Formula; Theory; Largest Si-C bond length inside the adsorbate [Å]
Si(CH₃)₂(OC(CH₃)(CHC(CH₃)(O))) adsorbate on the (111) surface of platinum; rev-vdW-DF2; 1.88